{"compound": "HfMo₂Si₄Zr₃", "space_group": "Amm2, no. 38", "system": "-2% equibiaxial strain in (001)", "method": "HSE06", "strain energy [meV atom⁻¹]": 15.72, "average of the two in-plane principal stresses (tension taken as positive) [GPa]": -7.680}